| Compound | Symmetry | Theory | Result |
|---|---|---|---|
| triclinic C₃₆H₃₀N₄ | P-1, No. 2 | r²SCAN+rVV10 | nearest neighbours (C–H) 1.08 Å; nearest neighbours (C–N) 1.16 Å; nearest neighbours (C–C) 1.36 Å |
| triclinic C₁₁H₁₁CaNO₇ | P-1, No. 2 | r²SCAN+rVV10 | nearest neighbours (O–H) 0.99 Å; nearest neighbours (C–H) 1.08 Å; nearest neighbours (C–O) 1.24 Å; nearest neighbours (C–N) 1.33 Å; nearest neighbours (C–C) 1.39 Å; nearest neighbours (Ca–O) 2.28 Å |